DFT results

Q: What does r2SCAN+rVV10 give for AgKCl4 (#15)?
A: The electron mass (at 12° from a) is 4.5 m_e, the electron mass (along b) is 14 m_e and the electron mass (at 12° from the normal to the ab plane) is 16 m_e.